{"compound": "AlRu₂Ti", "space_group": "P4/mmm", "method": "r2SCAN meta-GGA", "V/N [Å3/atom]": 13.9}
{"compound": "C15 Co₂Ti", "system": "Cr-on-Co substitution (CrCo), 6.25% Cr doping", "method": "HSE06 hybrid DFT", "density of electronic states g(E) within roughly 0.4 eV on either side of the Fermi level [states/eV per atom]": 0.814}